Calculations on C11H16N2O3 in P-1 with HSE06 yield a theoretical bandgap energy of 4.84 eV.
Calculations on Sr2C3 in Fdd2 with r²SCAN yield a formation enthalpy of -0.15 eV atom⁻¹.
Calculations on CsNa2Cu3As2 in R-3m with r2SCAN+SOC yield a spin splitting of the valence band of 0.00 meV, a spin-splitting parameter α of the valence band of 0.00 eV Å, an energy separation of the spin-split conduction bands of 0.00 meV and a coefficient α of the linear-in-k spin splitting in the conduction band of 0.00 eV Å.
With r2SCAN shifted to the HSE06 gap+SOC, we obtain for Sr₂PoBr₂ in P3̄m1 a n(E ⊥ c) at 589 nm of 2.32 and a refractive index nc at 589 nm of 2.22.
Calculations on Sc₂IrPdIn₄ in Amm2 with r²SCAN yield a ρλ figure of merit along the worst transport axis of 23.1 ×10⁻¹⁶ Ω m².
Calculations on Y₃Co₂Al₅ in P4/mbm with r²SCAN yield a plasma frequency ωp of 1.77 eV, a r.m.s. Fermi speed of 1.86 ×10⁵ m/s, an interconnect figure of merit ρλ of 33.6 ×10⁻¹⁶ Ω m², a ħω_p,min of 1.39 eV, an ωp,max of 2.35 eV and a resistivity × MFP along the best axis of 22.0 ×10⁻¹⁶ Ω m².
Calculations on C14H12ClNO3S in P-1 with r2SCAN+rVV10 yield a density of states effective mass for electrons of 6.1 m_0, a conduction-band effective DOS at room temperature of 3.7e+20 per cm³, a CB1–CB2 separation of 0.03 eV, a hole effective mass mp* of 13 m_0, a m*_DOS,h of 11 m_0 and a hole effective density of states (Nv) at room temperature of 8.7e+20 per cm³.
Calculations on AgTcH₂F₈ in P1̄ with r2SCAN+rVV10 yield a mean Tc spin moment together with the spin it induces in its surroundings of 2 Bohr magnetons.